DFT results

According to r2SCAN+rVV10, Hf(0001)/matlockite-structured LaOCl(001) (remark: this method failed a lab check: a work of adhesion's change between two substrates) has an interfacial work of separation of 0.90 J m-2, a work of adhesion (limited to the metal's work of cohesion) of 0.90 J m-2 and an angle of contact of 126 degrees.
According to hybrid DFT (HSE06), P_Si at the ZrSi2(010)/Si(001) interface (1.69 x 10^14 cm^-2) (remark: the contact is strongly strained; an idealized interface; the same calculation in r2SCAN failed its lab check) has an energy on the substitutional site in the interior of Si relative to the main interface site of 0.71 eV, an energy at the substitutional site in the third Si atomic layer relative to the main interface site of 0.42 eV, an energy change on moving the impurity from the main interface site to a substitutional site in the first silicon atomic layer of 0.03 eV, an energy of the impurity replacing Si in the third atomic layer of ZrSi2 with respect to the main interface site of 0.00 eV and a dopant energy on the Si sublattice deep inside ZrSi2, relative to the primary interface site of 0.00 eV.
According to r2SCAN+rVV10, Cd(0001)/ζ-Fe2N-structured Mo2C(110) has an interfacial work of separation of 2.45 J m-2, a work of adhesion (limited to the metal's work of cohesion) of 0.92 J m-2, an angle of contact of 0 degrees and an interfacial separation of 1.94 Å.
According to DFT (r2SCAN), ZrRh3 on Ga2AsSb(001) has an interface energy of 0.24 J m-2.
According to r2SCAN+rVV10, Mo(110)/rutile-structured RuO2(101) has an interfacial separation of 1.33 Å.
According to DFT (r2SCAN), a NbPt2/SiGe(100) stack has an interface energy of 0.33 J m-2.
At the r2SCAN+rVV10 level, Fm-3m Cu(110) grown on F-43m TiCoSb(110) (remark: this method failed a lab check: work of separation) shows an interfacial work of separation of 2.63 J m-2.
According to r2SCAN+rVV10, Pmc21 AlGaN2(100) [wurtzite (11-20)] on Pnnm FeP2(010) has an interfacial work of separation of 2.13 J m-2, a smallest cross-interface atomic separation of 1.66 Å and an interface dipole potential step ΔV of -0.57 eV.
According to r2SCAN+rVV10, Fm-3m HfN(100) grown on I41/amd YVO4(110) (remark: this method failed a lab check: work of separation) has an interfacial work of separation of 1.68 J m-2.
At the r2SCAN+rVV10 level, C2/c Ta2O5(100) grown on P-6m2 WC(11-20) (remark: an idealized interface; this method failed its lab check) shows a clamped-ion interfacial 1/C of -1.7 m²/F and an extra SiO₂-equivalent thickness with electronic screening only of -0.6 Å.
At the r2SCAN+rVV10 with HSE06 band edges level, Pnma PtSi(100)/I41/amd TbAsO4(100) (remark: this method failed a lab check: a barrier's change between two metals on one substrate; 4f levels left out) shows a barrier height ΦBn of 1.43 eV and a barrier height ΦBp of 4.57 eV.
At the r2SCAN with HSE06 band edges level, La3In on 3C-SiC(001) (remark: this method failed its lab check) shows a barrier height ΦBn of 0.43 eV and a barrier height ΦBp of 1.79 eV.